DFT results

Formula & Symmetry & Case & Functional & Remark & Result \\
\hline
calciborite (CaB2O4) & Pccn & - & r2SCAN & - & highest Γ-point phonon frequency without LO–TO splitting 1454 cm-1; strength of the most intense infrared absorption line from 770 to 1250 cm⁻¹, normalised to the whole-spectrum total 17 %; integrated molar absorption coefficient of the strongest IR line from 770 to 1250 cm⁻¹ 1020 km/mol per formula unit; integrated infrared intensity per unit volume over the 770–1250 cm⁻¹ region 39.56 km/mol per Å³; frequency of the strongest IR mode between 770 and 1250 cm⁻¹ 777 cm-1 \\
monoclinic Ag₆Sn₃Ge₃Si₄P₁₂ & Cm & (101) surface & r2SCAN+rVV10 & may be polar & surface energy σ 1.03 J/m2 \\
monoclinic Ni₈BeGe₃ & Pm & (210) surface, spin-unpolarized & r2SCAN & - & surface energy σ 1.74 J/m2 \\
rhombohedral Cu₂InO₄ & R3̄m & - & r2SCAN & - & bulk modulus 171 GPa \\